First-principles data

compound & symmetry & system & method & remark & result & measured \\
\hline
Hf$_4$Co$_7$Ge$_6$ & Im$\bar{3}$m & Sn incorporated on the Co sublattice (Sn$_{Co}$) (6-fold site), site fraction 1/14 & DFT-PBEsol & - & density of electronic states g(E) within roughly 0.4 eV on either side of the Fermi level 0.656 states/eV per atom & - \\
Mg$_4$SbAsN & Cmcm & - & DFT (r2SCAN) & - & density of electronic states g(E) within roughly 0.4 eV on either side of the Fermi level 0.419 states/eV per atom; mixing energy relative to Mg$_4$Sb$_2$N and Mg$_4$As$_2$N in the I4/mmm structure 19.51 meV atom⁻¹ & - \\
NbO2 & P21/c & - & DFT-PBEsol & - & formation energy from the elements -2.65 eV/atom & NbO2 (I41/a): formation enthalpy = -796.2 kJ/mol (298 K) \\
Rb$_2$Li$_2$ThO$_4$ & C2/m & - & DD-RSH-CAM & - & calculated maximum bandgap in the neighbourhood of the Fermi energy 6.920 eV; calculated HOMO-LUMO gap 6.920 eV & - \\
Ta3Ru & Fm-3m & - & PBEsol+DMFT & - & largest local d moment surviving at long times in the paramagnet 0.077 Bohr magnetons; largest instantaneous d-shell magnetic moment 1.535 Bohr magnetons; ratio of the quasiparticle effective mass to the band mass 1.033 & - \\
Li4RuH6 & R-3c & - & PBEsol+DMFT & - & largest local d moment surviving at long times in the paramagnet 0.012 Bohr magnetons; largest instantaneous d-shell magnetic moment 1.164 Bohr magnetons & - \\
Y$_2$C$_3$N$_6$ & C2/m & Cl incorporated on the N sublattice (Cl$_{N}$) (site 3 of 3), 8.33% Cl doping & hybrid DFT (HSE06) & - & calculated maximum bandgap in the neighbourhood of the Fermi energy 4.404 eV; calculated HOMO-LUMO gap 4.404 eV & - \\
delafossite AgAlO2 & R-3m & Ta substituting for Ag, 1 in 7 & DFT-PBEsol & doubtful: differences from other cells or methods may come from unequal k-meshes, smearings or other settings & max. atomic spin moment m$_s$ 0.567 Bohr magnetons & - \\
(11$\bar{2}$0) MgScCu$_2$Ga$_2$ surface & P$\bar{3}$m1 & 6.4 Å slab & DFT (r2SCAN) & - & surface energy 1.50 J m-2 & - \\
(100) TiNi$_4$Cu$_3$ surface & I4/mmm & 9.1 Å slab & DFT (r2SCAN) & - & density of electronic states g(E) within roughly 0.2 eV on either side of the Fermi level 0.615 states/eV per atom & - \\
ScPtPd2 & P4/mmm & neutral Pd-on-Sc antisite, 32-atom cell & hybrid DFT (HSE06) & - & density of electronic states g(E) within roughly 0.4 eV on either side of the Fermi level 0.545 states/eV per atom & - \\
ordered Rb$_{0.5}$K$_{1.5}$NaAs & P3m1 & neutral Na vacancy defect (Vac$_{Na}$) (site 1 of 2), cell size N$_{atoms}$ = 32 & DFT-PBEsol & - & net spin magnetic moment per cell 1 Bohr magnetons; max. atomic spin moment m$_s$ 0.123 Bohr magnetons & - \\
pyrochlore lanthanum zirconate & - & - & DD-RSH-CAM & - & calculated maximum bandgap in the neighbourhood of the Fermi energy 6.818 eV; calculated HOMO-LUMO gap 6.818 eV & - \\
(110) HfFeRhAl surface & F$\bar{4}$3m & 6.5 Å slab & hybrid DFT (HSE06) & - & net magnetization 0.40 Bohr magnetons per atom & - \\
(0001) Au$_3$AgSn$_3$ surface & R$\bar{3}$ & 11.5 Å slab & hybrid DFT (HSE06) & doubtful: it includes the strain energy of another functional's geometry & surface energy 0.35 J m-2 & - \\
(100) Ti$_2$VO$_6$ surface & Pnnm & 9.3 Å slab & DFT (r2SCAN) & - & electron affinity 4.96 eV & - \\
RuB & P-6m2 & N substituting for B, 25% N & hybrid DFT (HSE06) & - & density of electronic states g(E) within roughly 0.4 eV on either side of the Fermi level 0.239 states/eV per atom & - \\
CaPtSi & P21/c & (010) surface, 8.6 Å film & DFT-PBEsol & - & density of electronic states g(E) within roughly 0.2 eV on either side of the Fermi level 0.476 states/eV per atom & - \\
Cs$_3$BP$_2$ & C2/c & Sn incorporated on the P sublattice (Sn$_{P}$), site fraction 1/8 & DFT-PBEsol & - & net spin magnetic moment per cell 1 Bohr magnetons; max. atomic spin moment m$_s$ 0.241 Bohr magnetons & - \\
ordered Ca$_5$N$_2$Se$_{0.5}$S$_{1.5}$ & P1 & - & DFT (r2SCAN) & - & formation energy from the elements -1.55 eV/atom & - \\
Li2Ba2PSb & P-6m2 & (11-20) surface, 9.4 Å film & r²SCAN+D4 & - & ionization potential 3.00 eV & - \\
U3Si2C2 & I4/mmm & neutral B interstitial, 35-atom cell, from the pure elements & rVV10 & doubtful: it includes the strain energy of another functional's geometry & defect formation energy 1.35 eV & - \\
In4AlP4Sb & Cm & (11-20) surface, 8.4 Å film & hybrid DFT (HSE06) & - & calculated energy gap 1.71 eV & - \\
L12 TiPd$_3$ & - & W incorporated on the Ti sublattice (W$_{Ti}$), site fraction 1/8 & AM05 & doubtful: it includes the strain energy of another functional's geometry & substitution energy E$_{sub}$ 3.30 eV & - \\